First-principles data

DFT-r2SCAN predicts that CeHfO4 in #88 has a volume per atom of 12.4 Å^3/atom.
DFT-r2SCAN predicts that the (001) surface of OsSi2 in C2/m has a surface energy γ of 1.97 J/m2.
DFT-PBEsol predicts that KBa7Sc4Nb4O24 in #215 has a calculated density of 5.87 g/cm^3, an energy above the convex hull of competing phases of 16 meV atom⁻¹ and an electronic DOS g(EF) of 0.36 per eV per atom.
DFT-r2SCAN predicts that a neutral vacant Ge site in Ca15Ge8SiO32 in #1 (Ge-rich conditions) has an E_f of 2.03 eV.
r2SCAN+rVV10 gives Ba4Pt2HfTiO12 in #164 a magnetic moment per atom of 0.00 Bohr magnetons per atom.
DFT-r2SCAN predicts that the (112) surface of Sr2Pd2Pt in Immm has a surface energy γ of 0.86 J/m2.
r2SCAN+rVV10 predicts that SiSF2 in #38 has a magnetic moment per atom of 0.00 Bohr magnetons per atom.
r2SCAN+rVV10 predicts that a (001)-oriented Rb2ScCuP2 surface in #115 has a semilocal IP of 1.38 eV and an electron affinity χ from a semilocal functional of -0.02 eV.
r2SCAN0 predicts that Y4AlO6(AsO4) in #9 has a theoretical band gap of 6.66 eV.
r2SCAN+D3 gives VSb2I2 in #164 a bulk modulus of 20 GPa.
DFT-r2SCAN predicts that Zr6GeSb in P-4 has a modulus of elasticity in shear of 53 GPa and an E-modulus of 138 GPa.
DFT-r2SCAN predicts that Li8Al in I4/mmm has a volume per atom of 19.0 Å^3/atom.